Computed values

Compound & System & Method & Remark & Free energy of reaction, ΔG$_{r}$, at 200 °C and a partial pressure of 1 bar for each gas [eV] & Free energy of reaction, ΔG$_{r}$, at 300 °C and a partial pressure of 1 bar for each gas [eV] & Free energy of reaction, ΔG$_{r}$, at 400 °C and a partial pressure of 1 bar for each gas [eV] \\
\hline
reaction 1/2 [Cu(iPr-amd)]2(g) + 3 AlH3(N(CH3)3)(g) → CuAl2(s) + AlH2(iPr-amd)(g) + 3 N(CH3)3(g) + 7/2 H2(g) & iPr-amd: N,N'-diisopropylacetamidinate & optB88-vdW//rev-vdW-DF2 & this method missed its lab check, putting depositions too far uphill & -3.75 & -4.25 & -4.77 \\
overall reaction Mo(PF$_{3}$)$_{6}$(g) + 2 SiH$_{3}$CH$_{3}$(g) = MoSi$_{2}$(s) + 6 PF$_{3}$(g) + 2 H$_{2}$(g) + 2 CH$_{4}$(g) & - & optB88-vdW//rev-vdW-DF2 & this method missed its lab check, putting depositions too far uphill & -3.96 & -4.96 & -5.96 \\